First-principles data

When the gas-phase reaction Bi(tBu)3 → Bi(tBu)2 + tBu is calculated with PBE0-D3(BJ) (remark: not checked against measurements), the BDE at 298 K is 156.3 kJ mol⁻¹ and the ΔS(298 K, 1 bar) for the reaction is 221 J/(mol K).
When Zn on Pt's site at the 1/2⟨110⟩ 60° dislocation in cubic Pt [#225] (Burgers vector b = 1/2⟨110⟩, ξ = ⟨110⟩, glide on (111), linear defect density of 1 per 8.3 Å) is calculated with PBEsol (remark: the same calculation in r2SCAN missed its lab check in other metals; only the best place tried, as it's hardly bound or is repelled), the E_b to the dislocation, positive if attractive is 0.00 eV.
When the reaction Si2H6(g) + H* → SiH3* + SiH4(g) (exchange with a surface group; the molecule's Si atom gives one of its own H atoms to the leaving group, and takes the surface's) at a surface Si atom on Si(111) surface with H termination (1.15 nm² surface cell) is calculated with r2SCAN+rVV10, the ν_i(TS), lower bound is 99 cm-1.
When gaseous RuOBr3 (name: tribromooxoruthenium) is calculated with PBE0-D3(BJ)//ωB97X-D3(BJ) (remark: not checked against measurements), the vertical ionization energy is 9.34 eV, the ionization energy (adiabatic) is 9.17 eV, the EA_v is 3.36 eV, the electron affinity E(optimized neutral) − E(optimized anion) is 3.71 eV and the vertical photodetachment energy of the anion is 3.86 eV.
When the gas-phase reaction SnCl2(OMe2) → SnCl2 + Me2O is calculated with a collision-limit estimate on ωB97M-V//PBE0-D3(BJ) (remark: not checked against measurements), the upper limit of log10 k∞ (k∞ in s⁻¹) at 200 °C is 9.6, the upper limit of log10 k∞ (k∞ in s⁻¹) at 300 °C is 11.0 and the upper limit of log10 k∞ (k∞ in s⁻¹) at 400 °C is 11.9.
When the 10 O atoms (those within 4 Å of the defect) at an O vacancy (charge 0; the missing O was bonded to 2 In and 1 Ga; nearest metals In at 2.0 Å, In at 2.4 Å, Ga at 2.6 Å, Zn at 3.1 Å and In at 3.8 Å) in In-Ga-Zn oxide (amorphous, 1:1:2 metal atomic ratio) is calculated with r2SCAN (remark: not checked against measurements; a learned potential made the glass), the average defect-induced change in the initial-state O 1s binding energy of the same atoms is 0.08 eV.
When SiF4 on clean Si0.5Ge0.5(100)-p(2×2) with buckled dimers (0.82 intact molecules per nm²) is calculated with r2SCAN+rVV10 (remark: one random arrangement of the alloy; at best metastable, as a reacted form is lower in r2SCAN+rVV10), the Bader net charge on the adsorbed molecule or its fragments is -0.06 e and the E_vac(after adsorption) − E_vac(before adsorption) is 0.00 eV.
We ran HSE06 ΔSCF on r2SCAN+rVV10 geometries on a surface Hf atom (bonded to 6 O, and to S of the adsorbate; 3.3 Å below the adsorbate-free surface's top heavy atom) beside intact adsorbed BuSH on amorphous HfO2 bearing 6.7 OH groups per square nanometer (0.84 nm⁻² coverage) (remark: its lab check passed, but had no case like this; one small patch, and a learned potential made the glass; less sure for a transition metal in a compound) and found that its Hf 4f7/2 binding energy shift relative to the substrate peak is 0.22 eV.
When V_O near the a-HfO2/a-In3GaZn2O8 interface (layer: amorphous HfO2, distance from interface 1: 2.0 Å, bonded atoms: 2 Hf + 1 Zn) is calculated with HSE06 (remark: one site in one model; one charge is only metastable; the carrier is trapped on other atoms nearby; not converged with the cell's size; this method missed its lab check; includes rebonding), the charge transition level above the a-In3GaZn2O8 VBM for 0 → +1, at the fixed geometry of the initial charge state is 1.29 eV, the energy gained by relaxing the defect in charge state +1 from the geometry of charge state 0 is 1.02 eV and the configuration-coordinate difference ΔQ between the +1 and 0 charge states is 5.1 amu^½ Å.
We ran r2SCAN on an O atom (bonded to 1 In and 3 Zn; 3.03 Å from the defect) at an O vacancy holding one H (charge -1; as H on metal; the missing O was bonded to 3 In; nearest metals In at 2.1 Å, In at 2.1 Å, In at 2.3 Å, In at 3.5 Å and Zn at 3.5 Å) in amorphous InZnO_x (In/Zn = 1/5) (remark: such values missed their lab check; a learned potential made the glass; it may ionize in a larger cell; metals trap two of the electrons, and in HSE06 such forms are almost never as stable as charge +1; the sign means little, as η is near 1) and found that its C_Q (e²qQ/h) of ¹⁷O is -1.36 MHz and its asymmetry parameter η of the electric field gradient tensor is 0.94.
When orthorhombic TiAs2 [#58] (relaxed using the r2SCAN functional, c the shortest axis and b the longest) is calculated with r2SCAN, the resistivity–mean free path product for transport along a, constant-λ approximation is 115 ×10⁻¹⁶ Ω m², the product of bulk resistivity and electron mean free path for current along b, with constant mean free path is 42.7 ×10⁻¹⁶ Ω m², the (ρ₀λ)_c, constant mean free path is 58.5 ×10⁻¹⁶ Ω m² and the resistivity-mean free path product ρλ in the constant-λ approximation (from the orientationally averaged conductivity) is 61.0 ×10⁻¹⁶ Ω m².
We ran PBEsol on the O vacancy in Mo(110)/m-HfO2(010)/Mo(110) with Δn_O = +5.6 nm⁻² (1.7 Å from the outermost atomic plane of the electrode at interface 2, coordinated by 2 Hf and 2 Mo, 9.4×10¹³ cm⁻²) (remark: one site in one model; not checked against measurements) and found that its defect formation energy at the electrode Fermi level, referenced to O2 molecules is 4.35 eV, its energy change on transferring O from this site to an interstitial site within the gate metal (negative if favorable) is 3.38 eV and its reaction energy for moving this site's oxygen atom to the nearer interface (negative = exothermic) is 0.42 eV.